| compound | case | functional | remark | EB (positive = exothermic binding) from 3 atomic H, same charge -1 on both sides of the reaction [eV] | binding energy (positive if bound) relative to 3 free H atoms (Fermi level at the CBM of 4H-SiC) [eV] |
|---|---|---|---|---|---|
| a Si vacancy with added 3 H near the interface of SiO2 on the polar faces of 4H-SiC | 3.2 Å into the 4H-SiC from interface 1, the Si face, (0001), of 4H-SiC against SiO2 | HISS | one site in one model; not checked against measurements | 12.62 | 11.01 |